Computed values

We ran r2SCAN+rVV10 on the ligand transfer F* + Si(CH3)4 → CH3* + SiF(CH3)3, which hands CH3 to a top Sr atom (originally bonded to 7 F) on SrF2(111) (1.29 nm² cell) and found that its new C–Sr bond length in the product is 2.85 Å.